Calculated properties

amorphous In-Ga oxide (In:Ga = 3:1), In atom (bonded to 6 O at 2.13 to 2.27 Å), defect-free, quenched sample 8 / LAK on r2SCAN geometries (remark: such values missed their lab check, which had only other elements; a learned potential made the glass) / ¹¹⁵In NQCC (C_Q): -144 MHz
non-crystalline Ga-Zn oxide of metal composition Ga:Zn = 2:1, Zn atom (with a share of the trapped electrons; neighbours O at 1.96, 2.00 and 2.05 Å; nearest metal Ga at 2.49 Å; 1.58 Å from the defect) at an O vacancy (charge 0; the missing O was bonded to 2 Ga and 1 Zn; nearest metals Ga at 1.5 Å, Ga at 1.6 Å, Zn at 1.6 Å, Zn at 3.7 Å and Ga at 3.8 Å) / r2SCAN ΔSCF (remark: not checked against measurements; a learned potential made the glass) / Zn 2p BE shift vs. mean Zn BE of the defect-free film: 0.37 eV
isolated Sn adatom at the B-type step (triangular microfacet) on Au(111) / DFT (PBEsol) (remark: the same calculation in r2SCAN+rVV10 missed its lab check on metal adatoms) / E_ads(step foot) relative to the gas-phase atom (negative = exothermic): -4.622 eV
surface reaction CoH(PF3)4* + H* → Co(PF3)4* + H2* on an Co/Si-terminated CoSi(100) slab precovered with 10.2 H adatoms per nm², in-plane cell area 1.56 nm² / harmonic transition-state theory on rev-vdW-DF2 (remark: this method missed its lab check on clean surfaces' barriers; may be too fast, as any rise to the separated fragments isn't counted) / log10 of the forward reaction rate per site in s⁻¹ at unit coverages and 200 °C: 7.3 / log10 of the forward reaction rate per site in s⁻¹ at unit coverages and 300 °C: 8.3 / log10 of the forward reaction rate per site in s⁻¹ at unit coverages and 400 °C: 8.9
fluorinated monoclinic HfO2(-111) surface at a F coverage of 18.3 nm⁻², reaction Hf* + 4 F* + Hacnac(g) → Hf vacancy + HfF3(acnac)(g) + HF(g) (acnac = 4-iminopent-2-en-2-olate) at a top Hf atom (originally bonded to 6 F; already out on the surface, 6.3 Å from its lattice site), rebuilt surface geometry, in-plane cell area 1.31 nm² / r2SCAN+rVV10 (remark: this method missed its lab check on which materials etch; the surface has many rebuilt forms, and lower ones may exist; the surface is metastable, as it has a lower form) / overall ΔE per removed atom: 2.34 eV
Σ19 (116)[1-10] symmetric tilt grain boundary in fcc Rh / PBEsol + Landauer transport (remark: the same calculation in r2SCAN missed its lab check) / specific resistance (resistance × area): 0.415 fΩ m²
β-Si3N4(0001) (NH2: 6.0 nm⁻², NH: 6.0 nm⁻²), etch step (*N)2SiF2 + HCl(g) + NH3(g) → (*N)SiClF2 + *NH + NH3(g) (HCl breaking the Si-N back bond, with NH3 as the proton's relay; once the site has reacted with 1 HF; the site also has a dative bond to *NH2), simulation cell of 1.50 nm² / rev-vdW-DF2//r2SCAN+rVV10 (remark: not checked against measurements; a better way to the gas may need less; other bonds change too) / E_des of the gaseous product: -0.05 eV
cleavage of CH3Br* into CH3* + Br* on a D0₂₃ ZrAl3(110) slab terminated by Al / rev-vdW-DF2 (remark: not checked against measurements) / reaction energy for separately adsorbed reactants and products: -1.99 eV
an extra Rh atom in amorphous TeO2, charge 0, mean over cells / DFT (r2SCAN) (remark: a learned potential made the glass) / Rh Bader charge, transition-state configuration of migration: 0.35 e / total magnetic moment at the transition state of migration: 1 μB / first-neighbor distance of Rh at the saddle point for migration: 2.21 Å / E_strain(TS) of the amorphous host, migration: 1.23 eV
GaN in P63mc, Sn on Ga's site at the threading edge (a-type) dislocation, Burgers vector 1/3⟨11-20⟩, line along [0001], glide plane (1-100), core structure: 8 ring, one defect per 10.4 Å of line / DFT (r2SCAN) (remark: this method missed its lab check in Si; the clean core has a lower form, which was corrected for) / binding energy to the dislocation in charge state +1 (positive = attractive): 1.22 eV
decomposition of adsorbed WF6 to adsorbed WF5 and adsorbed F on silicon-terminated tetragonal WSi2(112) with 14.5 extra silicon atoms preadsorbed per square nanometer, in-plane cell area 1.24 nm² / rev-vdW-DF2 (remark: this method missed its lab check on clean surfaces' barriers; an adsorbed state may be short-lived; the search may have missed a lower arrangement of the layer; the saddle is mainly another motion than the bond's breaking) / barrier height from the adsorbed reactant to the transition state: 0.14 eV
amorphous In-Ga-Zn oxide (In:Ga:Zn = 1:3:2), O atom (bonded to 2 Ga and 1 Zn; 3.14 Å from the defect) at an O vacancy (charge +2; the missing O was bonded to 3 Ga; nearest metals Ga at 1.9 Å, Ga at 2.1 Å, Ga at 2.4 Å, Ga at 3.3 Å and Ga at 3.3 Å) / LAK on r2SCAN geometries (remark: such values missed their lab check; a learned potential made the glass; includes a lasting rearrangement of the glass) / electric quadrupole coupling constant C_Q of the O-17 nucleus: 5.18 MHz
rhombohedral LaAlO3 in R-3c, Li on La's site / hybrid DFT (HSE06) (remark: r2SCAN misplaces the host's 4f levels; the host's gap may be too narrow) / transition level (2-/0) above E_v: 0.74 eV / transition level (2-/0) below E_c: 4.74 eV
Sb-doped 2H-MoTe2 (P63/mmc, 6.25% of Te sites substituted, 1.6×10²¹ cm⁻³), periodically doped bulk layered solid, neutral dopants, cell held at the pristine r2SCAN+rVV10 size and shape, no spin-orbit interaction / TASK on r2SCAN+rVV10 geometries (remark: not checked against measurements; the band is ill-defined at some k-points; the mass is rough, as the band is strongly mixed) / ratio of doped to pristine band group velocity at the Fermi level, with supercell folding corrected for: 0.85
reaction Mo((CH3)3CN)2(N(CH3)2)2* → Mo((CH3)3CN)2(CH3NCH2)(N(CH3)2)* + H* on Si-terminated tetragonal MoSi2(112) precovered with 19.4 Mo per nm², in-plane cell area 1.65 nm² / r2SCAN+rVV10//rev-vdW-DF2 (remark: the same calculation in rev-vdW-DF2 missed its lab check on clean surfaces' barriers; only an estimate, as no saddle converged) / energy of the activated complex relative to the reactant in the gas phase: -6.65 eV
bare GaP(110), neutral Be atom on Ga's site, A = 1.25 nm² per surface cell / RPBE//r2SCAN+rVV10 (remark: r2SCAN+rVV10 missed its lab check) / segregation energy, 6th atomic layer → first (top) atomic layer (negative = favourable): 0.21 eV / ΔE_seg from layer 6 to layer 2, negative when the atom prefers layer 2: 0.15 eV / subsurface segregation energy from layer 6 to layer 3, negative if favored: 0.00 eV / fourth-layer segregation energy, referenced to the sixth layer, negative if favourable: 0.00 eV
hydroxylated m-HfO2(-111) with terminal and bridging OH coverages of 2.3 and 2.3 nm⁻², C atom (in C10H24N3W; bonded to 3 H and N; one of 2 alike) of the adsorbed product of the step O-H* + W(NtBu)2(NMe2)2 → O-W(NtBu)2(NMe2)* + HNMe2, adsorbed at an areal density of 0.76/nm² / HSE06 ΔSCF on r2SCAN+rVV10 geometries (remark: its lab check passed, but had no case like this; the product may have lower forms) / C 1s binding energy (referenced to the vacuum level of the adsorbate-free surface, calibrated to one measured line): 290.05 eV
vitreous Ga2O3, one Kr atom, at one cell's bottleneck, in a ring of 6 Ga and 6 O atoms, centred 1.23 Å from the nearest atom of the undisturbed glass, closest contact Kr to O 2.53 Å / PBE0-D3(BJ) on r2SCAN+rVV10 geometries (remark: not checked against measurements; a learned potential made the glass; bonds of the glass change; a lower path may be missing) / activation energy of permeability (peak of the lowest-barrier path across the glass, gas-phase reference): 5.56 eV / migration energy E_m (deepest site to the peak of the lowest-barrier path across the glass): 4.03 eV
Zr(NMe2)4 adsorbed on bare In0.5Ga0.5As(110), non-dissociative adsorption, θ = 0.51 nm⁻² / ωB97M-V//r2SCAN+rVV10 (remark: the same calculation in r2SCAN+rVV10 missed its lab check; the alloy is an ordered stand-in) / adsorption energy E_ads (negative = exothermic): -2.33 eV
wurtzite zinc monoxide, S_{O}-Li_{Zn}, lowest-energy structure taken separately for each charge / hybrid DFT (HSE06) (remark: not checked against measurements) / minimum principal component of the elastic dipole tensor, charge state -1, Fermi level at the valence band maximum (positive for expansion): 6.5 eV / second-largest principal value of the elastic dipole tensor P_ij at q = -1 with the Fermi level at the valence band edge (positive sign for expansion): 7.1 eV / highest principal component of the elastic dipole tensor, P_max (charge state -1, Fermi level at the valence band maximum, positive for expansion of the host): 7.7 eV
pristine Cu(111), one impact of a neutral 50 eV Ar atom, 55° off-normal incidence, aimed along a line 1.03 Å from one top-layer Cu atom and 1.82 Å from another, substrate temperature 0 K / r2SCAN molecular dynamics (remark: one trajectory, not a mean) / maximum depth d_max of Ar below the topmost host atom (negative above it): -1.18 Å / shortest distance reached between the projectile and any copper atom: 1.44 Å / highest single-atom copper recoil energy in the target: 9.90 eV
MoN in Pnma, O migration by the interstitial mechanism, at rest O takes a site of N and pushes that atom out / r2SCAN+rVV10 on rescaled r2SCAN geometries (remark: not checked against measurements; the lowest interstitial has a host atom off its site, which may take a high barrier to reach; in the undisturbed crystal it would dissolve less, bind to vacancies much more strongly and perhaps move faster; the small cell strains the saddle, raising its energy; one hop wasn't confirmed by a DFT saddle, so a barrier may be higher; a lower path may have been missed; reaching this path from the most stable site may cost more) / [010] migration barrier ΔE_mig without zero-point vibrational energy (ZPVE): 2.61 eV / ZPE-corrected migration barrier in the [010] direction (ZPE from r2SCAN): 2.62 eV
cubic HfN (hafnium(III) nitride) in Fm-3m, #225, Fe solute, element-rich limits at μ_i = μ_i(pure element) or where a vacancy formation energy reaches zero, other compounds neglected / optB86b-vdW on r2SCAN geometries (remark: the same calculation in r2SCAN missed its lab check) / Q (V_Hf mechanism, equilibrium, Hf-rich, from the most stable site): 5.06 eV / equilibrium activation energy Q for diffusion via N vacancies in the Hf-rich limit, measured from its lowest-energy site: 2.66 eV / equilibrium activation energy Q for diffusion via Hf vacancies in the N-rich limit, measured from its lowest-energy site: 3.07 eV / Q (V_N mechanism, equilibrium, N-rich, from the most stable site): 7.31 eV
aqueous cleavage of the Si-P bond of SiH2(OH)-PH2 (a cluster model of phosphorus-doped silicon) by F⁻ with NH4⁺, 3 additional explicit water molecules, 1 M preassociated etchant, alternative associative pathway, not the lowest path found / LC-ωPBE-D3(BJ)/SMD//B3LYP-D4 (remark: this method missed its lab check) / Gibbs free energy of activation ΔG‡ at 25 °C for the greatest climb from the reactants or any previously reached minimum: 63.4 kJ/mol
wet-chemical oxidation of the Ge-Ge bond in the germanium model cluster Ge(OH)3-GeH3 by aqueous H2O2 containing HCl, stepwise oxidation mechanism, with 3 additional explicit waters, etchant as a preformed complex at 1 M / LC-ωPBE-D3(BJ)/SMD//B3LYP-D4 (remark: this method missed its lab check; the change with temperature is unreliable; a lower path may exist; ωB97M-V's barriers for Ge and SiGe are far above those from measured etch rates) / common logarithm of the transition-state theory (TST) rate per bond per second with 1 molar pre-associated etchant at 80 °C: -11.7
hexagonal AlN (aluminium nitride) in P63mc, #186, cleavage along the (0001) plane, wurtzite phase, 1.90 Å gap between atomic planes at the cut, one surface ending in Al, the other in N / HSE06 on r2SCAN geometries (remark: not checked against measurements; may be of another magnetic state; may depend on the slab's thickness) / work of cleavage into two relaxed (1×1) surfaces: 7.65 J/m^2
gas-phase oxidative addition Cu(hfac) + H2O → CuH(hfac)(OH), hfac: hexafluoroacetylacetonate / PW6B95-D3(BJ)//ωB97X-D3(BJ) (remark: the same calculation in ωB97M-V missed its lab check on activation energies; the saddle lies below the product) / activation enthalpy at 298 K relative to the separated reactants on the singlet surface: 117.6 kJ/mol
Si2H6* + Cl* → SiH3SiH2* + HCl* on Si-terminated CoSi2(111) with a Cl precoverage of 9.0 per nm², in-plane cell area 1.12 nm² / rev-vdW-DF2 (remark: this method missed its lab check on clean surfaces' barriers; the surface itself rearranges; the layer rearranges into a higher form than its reference, and a lower one may exist; the barrier may be too high, as the path starts above the reactants' lowest state; may include a further rebuilding of the surface) / activation energy relative to the separately adsorbed reactants: 2.33 eV
orthorhombic MgZnO2 in Pmc21, #26, W_{Zn} center, ordered phase of the alloy / r2SCAN with HSE06 band edges (remark: a further charge may be stable) / highest stable defect charge state: 4 e / minimum stable charge q_min: 0.00 e
clean (-111)-oriented monoclinic ZrO2 surface, W atom (in Cl5W; bonded to 5 Cl, and to O of the surface) of reacted WCl6 (split into Cl5W (on O and Zr) and Cl (on Zr)), adsorbed at an areal density of 0.75/nm² / r2SCAN ΔSCF on r2SCAN+rVV10 geometries (remark: its lab check passed, but had no case like this; its calibration, in a metal, may not carry over; other products may be lower; less sure, as electrons probably drifted into a level that the hole pulls down; functionals disagree widely; less sure for a transition metal in a compound) / W 4f7/2 binding energy (referenced to the vacuum level of the adsorbate-free surface, calibrated to one measured line): 41.23 eV
rutile TiO2 in P42/mnm, Os on Ti's site, net spin 0 μB at charge +4 and 1 μB at charge +3 / HSE06 + one-dimensional multiphonon theory (remark: an unsure charge correction; depends on the cell's size; the host also self-traps holes; other routes probably dominate; such values missed their lab check badly, and real capture can be far faster) / direct multiphonon hole capture cross-section at room temperature, charge state +3: 1.1e-18 cm² / direct multiphonon hole capture cross-section at 150 K, charge state +3: 1.4e-18 cm² / direct multiphonon hole capture cross-section at 450 K, charge state +3: 9.3e-19 cm² / hole trapping coefficient at room temperature via direct multiphonon emission, trap charge state +3 prior to capture: 8.2e-12 cm³/s / apparent activation energy E_σ for hole capture at charge +3, from the cross-section near 300 K: -0.01 eV
hexagonal Ti3SiC2 (titanium carbosilicide) in P63/mmc, #194, Cd_{Ti} center, most stable of the symmetry-inequivalent sites / DFT (r2SCAN) / q_Bader(Cd): 0.52 e / Cd site moment, m(Cd): 0 μB / relaxation volume: 6.8 Å3 / closest Cd-C contact: 2.40 Å / closest Cd-Si contact: 2.75 Å / closest Cd-Ti contact: 3.10 Å